Computed values

Q: What does DFT-HSE06 give for Be at the Hf position (BeHf) in monoclinic HfO₂ (charge -1, spin 1/2, about C1 symmetry, nucleus: Hf with 7 O at 2.02 to 2.25 Å, 4.23 Å from the atom with the most spin) (remark: this charge is never the stable one; the isotropic part lacks core polarization)?
A: The principal ¹⁷⁷Hf hyperfine value (smallest in size) is 25.2 MHz, the principal ¹⁷⁷Hf hyperfine value (middle in size) is 25.4 MHz and the principal ¹⁷⁷Hf hyperfine value (largest in size) is 40.2 MHz.